Formula, Case, Theory, Remark, Band position (harmonic approximation) [cm^-1]
Q³ α-cristobalite SiO2(101) surface (4.9 SiOH nm⁻²), "band of the O-H stretch of weakly hydrogen-bonded OH bonded to Si (one mode per cell) at the reacting site after the step O-H* + SiMe3(NC4H8) → O-SiMe2(NC4H8)* + CH4, 1.6 nm² cell", PBEsol, such values missed their lab check in r2SCAN+rVV10; the product may have lower forms, 3544